monoclinic EuCu₂Sn₂(401̄) surface in C2/m, outermost layer Cu, subsurface EuSn₂
functional: r²SCAN
outward displacement of the outermost Cu atoms relative to the slab centre: -0.27 angstrom

orthorhombic K₂PdS₂(001) surface in Immm, outermost layer K, subsurface PdS₂
functional: r²SCAN
outward displacement of the outermost K atoms relative to the slab centre: -0.27 angstrom

cubic MoAl₁₂(100) surface in Im3̄, outermost layer 4 Al, subsurface MoAl₄
functional: r²SCAN
outward displacement of the outermost Al atoms relative to the slab centre: -0.21 angstrom

orthorhombic Y₆PdTe₂(001) surface in Pnma, outermost layer Te, subsurface Y and Y
functional: r2SCAN+rVV10
outward displacement of the outermost Te atoms relative to the slab centre: -0.08 angstrom

orthorhombic YZr₃Ir₂(010) surface in Pmc2₁, outermost layer Y, subsurface ZrIr
functional: r²SCAN
outward displacement of the outermost Y atoms relative to the slab centre: 0.02 angstrom

orthorhombic WPt₂(011) surface in Immm, outermost layer Pt, subsurface W
functional: r²SCAN
outward displacement of the outermost Pt atoms relative to the slab centre: -0.06 angstrom

hexagonal vanadium(II) sulfide(112̄0) surface in P6₃/mmc, outermost layer S, subsurface V
functional: r²SCAN
outward displacement of the outermost S atoms relative to the slab centre: 0.07 angstrom

NdNi2As2 in I4/mmm, (001) surface, ending in half a plane of Nd over As
functional: r²SCAN
outward displacement of the outermost Nd atoms relative to the slab centre: -0.40 angstrom

PuSn2 in I41/amd, (001) surface, ending in Sn over Pu
functional: r²SCAN
outward displacement of the outermost Sn atoms relative to the slab centre: -0.17 angstrom

SrCaZnSb2 in Cmc21, (010) surface, ending in Sr over Sb
functional: r2SCAN+rVV10
outward displacement of the outermost Sr atoms relative to the slab centre: -0.23 angstrom

RbGaCr2O8 in C2/m, (11-2) surface, ending in O over O and 2 O
functional: r²SCAN
outward displacement of the outermost O atoms relative to the slab centre: -0.01 angstrom

τ-Co₂₃B₆(100) surface, outermost layer a half-occupied layer of Co, subsurface B
functional: r²SCAN
outward displacement of the outermost Co atoms relative to the slab centre: -0.41 angstrom

cubic TiNbFe₄(110) surface in F4̄3m, outermost layer a half-occupied layer of Fe, subsurface TiNbFe₂
functional: r²SCAN
outward displacement of the outermost Fe atoms relative to the slab centre: -0.09 angstrom

tetragonal SrMg₉Al₂(110) surface in I4₁/amd, outermost layer a half-occupied layer of SrMg, subsurface 2 Mg
functional: r²SCAN
outward displacement of the outermost Sr atoms relative to the slab centre: -0.34 angstrom
outward displacement of the outermost Mg atoms relative to the slab centre: -0.18 angstrom

orthorhombic boron thiophosphate(001) surface in I222, outermost layer 2 S, subsurface BP
functional: r2SCAN+rVV10
outward displacement of the outermost S atoms relative to the slab centre: 0.08 angstrom

Bi2O2(SO4) in C2/c, (110) surface, ending in Bi over Bi and 5 O
functional: r²SCAN
outward displacement of the outermost Bi atoms relative to the slab centre: -0.26 angstrom

trigonal InSiSe₃(0001) surface in P3̄1m, outermost layer 3 Se, subsurface Si
functional: r2SCAN+rVV10
outward displacement of the outermost Se atoms relative to the slab centre: 0.00 angstrom

rhombohedral Rb₃Cr(OH)₆(011̄2) surface in R3̄c, outermost layer a half-occupied layer of Rb, subsurface H
functional: r2SCAN+U
outward displacement of the outermost Rb atoms relative to the slab centre: -0.22 angstrom

LaIrIn4 in Cmcm, (112) surface, ending in In over Ir
functional: r²SCAN
outward displacement of the outermost In atoms relative to the slab centre: 0.10 angstrom

rhombohedral SrNb₂O₃(PO₄)₂(0001) surface in R3̄m, outermost layer a half-occupied layer of Sr, subsurface O
functional: r²SCAN
outward displacement of the outermost Sr atoms relative to the slab centre: -0.32 angstrom

orthorhombic La₃CS₂(001) surface in Fddd, outermost layer a half-occupied layer of La₂S₂, subsurface S, C, 2 La, 2 La, C, S and La₂S₂
functional: r²SCAN
outward displacement of the outermost La atoms relative to the slab centre: -0.36 angstrom
outward displacement of the outermost S atoms relative to the slab centre: -0.09 angstrom

rhombohedral Zr₃NbC₄(011̄2) surface in R3̄m, outermost layer a half-occupied layer of C, subsurface a half-occupied layer of Zr, a half-occupied layer of C and ZrNb
functional: r²SCAN
outward displacement of the outermost C atoms relative to the slab centre: -0.39 angstrom

AgCd2GaS4 in I-42m, (101) surface, ending in half a plane of Ag over S
functional: r²SCAN
outward displacement of the outermost Ag atoms relative to the slab centre: -0.99 angstrom

Cs2TeO4 in Pnma, (001) surface, ending in Cs over 2 O
functional: r²SCAN
outward displacement of the outermost Cs atoms relative to the slab centre: -0.13 angstrom